Calculated properties

[r²SCAN] amorphous multicomponent oxide with In, Ga and Zn cations in a mole ratio of 5:1:6, O atom (bonded to 1 In and 2 Zn; 3.73 Å from the defect) at interstitial H (charge -1; as a hydroxyl; nearest metals Zn at 2.4 Å, Zn at 2.5 Å, In at 2.5 Å, Zn at 2.5 Å and In at 2.9 Å) (remark: not checked against measurements; a learned potential made the glass; metals trap two of the electrons, and in HSE06 such forms are almost never as stable as charge +1; includes a lasting rearrangement of the glass; without the cell's charged background, about 0.2 eV higher per unit of positive charge; with the core hole its sign may differ): O 1s BE shift (initial state only) vs. mean O BE of the defect-free film = -0.16 eV, initial-state chemical shift of the O 1s XPS binding energy from the same atom's defect-free value = -0.11 eV
[transition-state theory on rev-vdW-DF2//r2SCAN+rVV10] α-cristobalite SiO2(101) with 4.9 Si-H per nm², etch step (*O)3SiH + HCl(g) → (*O)2SiHCl + *OH (HCl breaking the Si-O back bond), 1.63 nm² cell (remark: r2SCAN+rVV10 missed its lab check on barriers): log10 of the elementary-step rate per free surface site in s⁻¹ from the gas at p = 1 Torr and T = 25 °C = -16.1, log10 of the elementary-step rate per free surface site in s⁻¹ from the gas at p = 1 Torr and T = 250 °C = -8.2, log10 of the elementary-step rate per free surface site in s⁻¹ from the gas at p = 1 Torr and T = 600 °C = -4.0, log10 of the rate constant in s⁻¹ for passage from the adsorbed state through the TS at 25 °C = -10.5, log10 of the rate constant in s⁻¹ for passage from the adsorbed state through the TS at 250 °C = -1.1
[PBEsol ΔSCF on r2SCAN+rVV10 geometries] hydroxylated m-HfO2(-111) slab with 2.3 singly coordinated and 2.3 bridge-bonded OH groups per nm² of surface, C atom (in C9H21HfO3; bonded to H, O and 2 C; one of 3 alike) of the adsorbed product of the step O-H* + Hf(OiPr)4 → O-Hf(OiPr)3* + iPrOH, coverage 0.76 per nm² (remark: its lab check passed, but had no case like this; the product may have lower forms): C 1s BE (vs. E_vac of the adsorbate-free surface, one-point calibration to experiment) = 291.84 eV
[transition-state theory on rev-vdW-DF2//r2SCAN+rVV10] amorphous Si3N4 film surface with NH2 and NH site densities of 4.3 and 4.3 nm⁻², respectively, reaction RuO4 → RuO4* (in which the surface's Si-N bond parts) at a full inhibitor layer of HCOOH (bound by HCOOH + NH2* → CHO2* + NH3; 4.3 per nm²), less one molecule per cell,, 1.16 nm² cell, gas at 10 Pa (remark: not checked against measurements; a higher saddle may lie on the way; from a constrained structure, not a true saddle; its edge-sharing tetrahedra may be unusually reactive; one patch of a glass that a learned potential made; the slab has a lower form; with estimated vibrations): log10 k_fwd (k_fwd in s⁻¹, adsorbed reactant) at 250 °C = -12.9
[r2SCAN+rVV10//rev-vdW-DF2] acetylacetonate-loss step Al(C5H7O2)(CH3)* → Al(CH3)* + C5H7O2* on NiAl(110) (mixed Al/Ni termination), acac: acetylacetonate (remark: this method puts whole depositions too far uphill): reaction energy with each species adsorbed separately = 0.86 eV
[PBEsol + dilute-defect thermodynamics] CoSi (space group P2_13), Co antisite on the Si site (remark: not checked against measurements): apparent defect formation energy at 300 °C, stoichiometric composition = 1.35 eV, effective defect formation energy E_f,eff from the local Arrhenius slope of concentration at 300 °C, off-stoichiometric with 0.2 at.% excess Co = 0.00 eV, effective defect formation energy E_f,eff from the local Arrhenius slope of concentration at 300 °C, off-stoichiometric with 0.2 at.% excess Si = 4.05 eV
[HISS] an O vacancy in amorphous In-Ga oxide (In:Ga = 3:1), 180-atom sample no. 7 (remark: a learned potential made the glass; not checked against measurements): percolation barrier for migration, referenced to the deepest site, charge +2 = 1.72 eV
[detailed balance with unit sticking on rev-vdW-DF2] atomic Cl adsorbed on N-terminated ε-TaN(10-11) (remark: this method missed its lab check on binding energies): log10(kd/s⁻¹) for desorption at 200 °C = -36.1, log10(kd/s⁻¹) for desorption at 300 °C = -27.3, log10(kd/s⁻¹) for desorption at 400 °C = -21.1
[HSE06 on r2SCAN geometries] low-density non-crystalline InGaZnO4 (mass density 4.75 g/cm³), O atom (neighbours Zn at 1.89 Å (which has 3 O), In at 2.10 Å (4 O), In at 2.13 Å (5 O); 2.67 Å from the defect) at an O vacancy holding two H (charge +1; as H2; the missing O was bonded to 2 In, 1 Ga and 1 Zn; nearest metals Zn at 2.2 Å, Ga at 2.3 Å, In at 2.6 Å, In at 2.6 Å and Ga at 3.2 Å) (remark: a learned potential made the glass; this form is never the stable one in HSE06): atomic s spin population ρs in the PAW sphere = 0.007 electrons, p component of the local spin magnetization in the PAW sphere = 0.055 electrons
[transition-state theory on PBE0-D3(BJ)] gas-phase reaction TiCp(OMe)3 + H2 → TiCpH(OMe)2 + MeOH (remark: not checked against measurements): log10 of the reaction frequency per molecule (s⁻¹) in 100 Pa of co-reactant at 200 °C = -11.8, log10 of the reaction frequency per molecule (s⁻¹) in 100 Pa of co-reactant at 300 °C = -9.1, log10 of the reaction frequency per molecule (s⁻¹) in 100 Pa of co-reactant at 400 °C = -7.3
[HSE] wurtzite GaN (space group P6_3mc), F on the N site, charge +1, spin 1/2, about Cs symmetry, nucleus: N with 4 Ga at 1.91 to 1.97 Å, 3.77 Å from the atom with the most spin, mean of 2 alike (remark: this charge is never the stable one): integrated p spin density inside the atomic PAW sphere = 0.009 electrons
[PBEsol (partly with r2SCAN force constants) + T-matrix and Boltzmann transport] MgO (space group Fm-3m), Hf on the Mg site, charge +2, no free-carrier scattering, 1e20 defects/cm³ (remark: the same calculation in r2SCAN missed its lab check on dopants that give free carriers; the defect's scattering is probably a little low): κ_lat at 300 K with the defect modeled as a pure force-constant perturbation = 45.9 W/(m K)
[LDA] rutile polymorph of TiO2, (001) film strained 50% of the way to the lattice of WO2, space group I-4, the ideal rutile cell's axes a ≤ b (remark: the same calculation in r2SCAN+rVV10 missed its lab check; r2SCAN+rVV10 missed a lab check of how strain shifts anatase's soft mode; undoped rutile TiO2 comes out much too soft): soft phonon frequency for polarization along a = 120 1/cm, soft-mode frequency along the b axis = 120 1/cm, soft phonon frequency for polarization along c = 142 1/cm, a-axis soft-mode contribution normalized to the a-axis ionic dielectric constant = 0.46, soft-mode dielectric strength normalised to the sum over all polar phonons (E ∥ b) = 0.46, relative contribution of the soft mode to the lattice dielectric constant along c = 0.91
[PBEsol ΔSCF on r2SCAN+rVV10 geometries] amorphous Al2O3 with 7.2 OH per nm², surface Al atom (bonded to 5 O, and to O of the adsorbate; 1.9 Å below the adsorbate-free surface's top heavy atom) beside intact adsorbed MeSO3H, coverage 0.90 per nm² (remark: its lab check passed, but had no case like this; one small patch, and a learned potential made the glass; the surface is metastable, as it has a lower form; its calibration, in a metal, may not carry over; at best metastable, as a reacted form is lower): Al 2p3/2 BE (vs. E_vac of the adsorbate-free surface, one-point calibration to experiment) = 79.80 eV
[PBEsol ΔSCF on r2SCAN+rVV10 geometries] pristine C54 TiSi2(001), S atom (bonded to H and C, and to Ti of the surface) of intact adsorbed EtSH, coverage 0.64 per nm² (remark: not checked against measurements; the thin slab distorts; the surface is metastable, as it has a lower form): core-level S 2p3/2 binding-energy shift (relative to S bonded to H and C in gaseous EtSH, after adding the adsorbate-free surface's work function) = -1.50 eV
[CCSD(T)//ωB97X-D3(BJ)] reaction SiHFClBr(g) + e⁻ → SiHFBr⁺(g) + Cl(g) + 2e⁻ (remark: not checked against measurements): thermodynamic threshold energy at 0 K = 12.71 eV
[HSE06 on r2SCAN geometries] amorphous multicomponent oxide with In, Ga and Zn cations in a mole ratio of 3:1:2, O atom (bonded to 3 In and 1 Zn at 2.10 to 2.19 Å), defect-free, quenched sample 3 (remark: such values missed their lab check; a learned potential made the glass): ¹⁷O QCC (C_Q) = -1.24 MHz
[LAK on r2SCAN geometries] amorphous multicomponent oxide with In, Ga and Zn cations in a mole ratio of 1:1:4, Zn atom (bonded to 5 O at 1.97 to 2.20 Å), defect-free, quenched sample 1 (remark: such values missed their lab check; a learned potential made the glass): ⁶⁷Zn quadrupole coupling C_Q (eQV_zz/h) = 6.1 MHz
[ωB97M-V//ωB97X-D3(BJ)] gas-phase protolysis Pt(acac)2 + HCOOH → Pt(HCOO)(acac) + Hacac, Hacac: acetylacetone (enol), acac: acetylacetonate (remark: this method missed its lab check on activation energies; the saddle lies below the separated products; part of the path wasn't followed, so the barrier may be higher): enthalpy of the singlet transition state relative to the separated reactants at 298 K = 35.2 kJ/mol
[HSE06-D3(BJ)//r2SCAN+rVV10] hydroxylated m-ZrO2(-111) with 4.5 bridging OH/nm², reaction SiMe2(NMe2)2 → SiMe2(NMe2)* + NMe2* (SiMe2(NMe2)2 = bis(dimethylamino)dimethylsilane), 1.33 nm² cell (remark: r2SCAN+rVV10 missed its lab check on barriers; a lower path may exist; includes a rearrangement of the surface): activation barrier from the adsorbed state = 1.75 eV
[DD-RSH-CAM] macedonite (PbTiO3), Ru on the Pb site (remark: less sure for a partly filled d or f shell): transition level (+1/+4) above Ev = 0.63 eV, transition level (+1/+4) below Ec = 3.25 eV, donor level (0/+1) above Ev = 1.85 eV, donor level (0/+1) below Ec = 2.03 eV, acceptor level (-1/0) above Ev = 2.46 eV, acceptor level (-1/0) below Ec = 1.42 eV
[RPBE//rev-vdW-DF2] conversion of adsorbed BH3 and adsorbed fluorine into adsorbed BH2 and adsorbed HF on Rh(111) (remark: not checked against measurements): reaction energy with each species adsorbed separately = -0.30 eV
[r2SCAN+rVV10] Co-doped polar orthorhombic Hf0.5Zr0.5O2 (Pca2₁) with Co on 6.25% of cation sites and charge-compensating vacancies on 3.12% of O sites, stress-free, one quasi-random Hf15Zr15Co2O62 cell, uniform polarization reversal with the polar and spacer layers swapping roles (remark: not checked against measurements): polarization switching barrier = 47.7 meV per formula unit, E_reversed − E_initial (dopants fixed in place) = 34.8 meV per formula unit, Psp (half the switching charge along c) = 45.4 μC/cm²
[r²SCAN] amorphous In-Zn-O with In:Zn = 1:1, O atom (bonded to 3 In and 1 Zn; 3.29 Å from the defect) at interstitial H (charge -1; as H on metal; nearest metals Zn at 1.8 Å, In at 1.9 Å, Zn at 2.0 Å, Zn at 3.0 Å and In at 3.1 Å) (remark: such values missed their lab check; a learned potential made the glass; it may ionize in a larger cell; usually not the lowest form at this charge): ¹⁷O QCC (C_Q) = -2.26 MHz, quadrupolar asymmetry = 0.30